First-principles data

the wet chemical oxidation of the Si-Si bond in silicon (cluster model Si(SiH₃)F₂-SiH₃) by aqueous HO₂⁻ (1 further explicit water, etchant at 1 mol/L, an alternative to the lowest path found, multistep oxidation) was studied in PBE0-D3(BJ)/SMD//B3LYP-D4 (remark: this method missed its lab check; rough, as a constrained structure stands in for a saddle; with so few waters the barrier may be far off), where its Gibbs energy barrier at 25 °C (largest rise from the reactants or any minimum reached first) equals 29.5 kJ/mol.

O vacancy decorated with 2 F atoms near the amorphous HfO₂/amorphous SiO₂ interface (5.5 Å into the amorphous HfO2 from interface 1) was studied in r²SCAN (remark: one site in one model; not checked against measurements), where its binding energy (positive if bound) relative to 2 separate atoms of interstitial F 4.7 Å into the amorphous HfO2 (Fermi level at the CBM of amorphous HfO2) equals 0.07 eV.